Calculated properties

r²SCAN predicts that Na2Cr3Hf4Si3O24 (space group P-1) has a mass per unit volume of 4.08 g cm⁻³, an E_hull (compound itself excluded from the hull) of 90 meV atom⁻¹ and an E_coh per atom of 6.08 eV/atom.